{"compound": "Li6CrH8", "space_group": "Fm-3m, cubic", "method": "r2SCAN meta-GGA", "interband ε_2 at 3 eV": 1.2, "interband ε_2 at 5 eV": 1.9}
{"compound": "Pt4Au", "space_group": "Immm, orthorhombic", "method": "r2SCAN meta-GGA", "interband ε_2 at 3 eV": 11, "interband ε_2 at 5 eV": 4.5}
{"compound": "Y3Al2Sn2", "space_group": "Immm, orthorhombic", "method": "r2SCAN meta-GGA", "interband ε_2 at 0.5 eV": 26, "interband ε_2 at 0.75 eV": 21, "interband ε_2 at 1 eV": 14, "interband ε_2 at 1.25 eV": 12, "interband ε_2 at 1.5 eV": 14, "interband ε_2 at 2 eV": 20}
{"compound": "La5Si3O", "space_group": "P63/mcm", "method": "r2SCAN meta-GGA", "interband ε_2 at 3 eV": 12, "interband ε_2 at 5 eV": 8.7}
{"compound": "Ca2LaAg3", "space_group": "P4/mmm, tetragonal", "method": "r2SCAN meta-GGA", "interband ε_2 at 0.5 eV": 73, "interband ε_2 at 0.75 eV": 44, "interband ε_2 at 1 eV": 22, "interband ε_2 at 1.25 eV": 13, "interband ε_2 at 1.5 eV": 9.9, "interband ε_2 at 2 eV": 8.2}
{"compound": "YbMgGe", "space_group": "Pnma, orthorhombic", "method": "r2SCAN meta-GGA", "interband ε_2 at 3 eV": 17, "interband ε_2 at 5 eV": 7.3}
{"compound": "BaAu2Zn2", "space_group": "I4/mmm", "method": "r2SCAN meta-GGA", "interband ε_2 at 0.5 eV": 39, "interband ε_2 at 0.75 eV": 28, "interband ε_2 at 1 eV": 29, "interband ε_2 at 1.25 eV": 26, "interband ε_2 at 1.5 eV": 24, "interband ε_2 at 2 eV": 21}
{"compound": "MnZn3", "space_group": "P63/mmc", "method": "r2SCAN meta-GGA", "interband ε_2 at 0.5 eV": 39, "interband ε_2 at 0.75 eV": 29, "interband ε_2 at 1 eV": 21, "interband ε_2 at 1.25 eV": 15, "interband ε_2 at 1.5 eV": 13, "interband ε_2 at 2 eV": 11}
{"compound": "NbVRh", "space_group": "Imma, orthorhombic", "method": "r2SCAN meta-GGA", "interband ε_2 at 0.5 eV": 111, "interband ε_2 at 0.75 eV": 60, "interband ε_2 at 1 eV": 49, "interband ε_2 at 1.25 eV": 43, "interband ε_2 at 1.5 eV": 43, "interband ε_2 at 2 eV": 34}
{"compound": "AuZn2Ga", "space_group": "P21/m", "method": "r2SCAN meta-GGA", "interband ε_2 at 3 eV": 13, "interband ε_2 at 5 eV": 3.5}
{"compound": "SrMg9Ga2", "space_group": "I41/amd, tetragonal", "method": "r2SCAN meta-GGA", "interband ε_2 at 0.5 eV": 87, "interband ε_2 at 0.75 eV": 71, "interband ε_2 at 1 eV": 80, "interband ε_2 at 1.25 eV": 59, "interband ε_2 at 1.5 eV": 42, "interband ε_2 at 2 eV": 22}
{"compound": "K4Ag3Cl10", "space_group": "I4/mmm, tetragonal", "method": "r2SCAN+rVV10", "interband ε_2 at 0.5 eV": 25, "interband ε_2 at 0.75 eV": 18, "interband ε_2 at 1 eV": 2.6, "interband ε_2 at 1.25 eV": 2.4, "interband ε_2 at 1.5 eV": 1.4, "interband ε_2 at 2 eV": 0.86}
{"compound": "Nb6W5Al", "space_group": "Immm", "method": "r2SCAN meta-GGA", "interband ε_2 at 0.5 eV": 81, "interband ε_2 at 0.75 eV": 69, "interband ε_2 at 1 eV": 51, "interband ε_2 at 1.25 eV": 45, "interband ε_2 at 1.5 eV": 40, "interband ε_2 at 2 eV": 28}
{"compound": "NbV2Mo", "space_group": "Pmma, orthorhombic", "method": "r2SCAN meta-GGA", "interband ε_2 at 0.5 eV": 120, "interband ε_2 at 0.75 eV": 66, "interband ε_2 at 1 eV": 50, "interband ε_2 at 1.25 eV": 35, "interband ε_2 at 1.5 eV": 32, "interband ε_2 at 2 eV": 27}
{"compound": "V6WAl", "space_group": "Pm-3, cubic", "method": "r2SCAN meta-GGA", "interband ε_2 at 3 eV": 19, "interband ε_2 at 5 eV": 12}
{"compound": "GdMgPt", "space_group": "P-62m", "method": "r2SCAN meta-GGA", "interband ε_2 at 3 eV": 8.0, "interband ε_2 at 5 eV": 7.5}